{"compound": "RbC6O2Br4", "space_group": "P212121", "method": "r2SCAN", "bulk modulus B [GPa]": 9}
{"compound": "Sr₂PtGa₃", "space_group": "Pmm2, orthorhombic", "method": "r2SCAN", "bulk modulus B [GPa]": 52}